Simulation summary

Formula & Space group & Functional & V/N [Å3/atom] \\
\hline
Cs2Be2Br5Cl & Cm, monoclinic & r2SCAN & 33.3 \\
Zr-Ni-Co compound Zr4NiCo & I422, tetragonal & r2SCAN & 18.2 \\
Zr-Au-Cu compound Zr2AuCu & Pmm2, orthorhombic & PBEsol & 18.0 \\
NbTiSi4 (niobium titanium silicide) & C2/m, monoclinic & HSE06 & 14.2 \\